First-principles data

| compound | functional | height h of Sb above the top atoms of the bare surface [Å] | Sb offset from the lattice site [Å] | shortest Sb–Cu distance [Å] | Sb Bader charge [e] | maximal displacement magnitude among host atoms [Å] |
|---|---|---|---|---|---|---|
| Sb in place of one Cu atom 2.5 Å below the Cu(110) surface | rev-vdW-DF2 | -2.43 | 0.05 | 2.61 | 0.19 | 0.24 |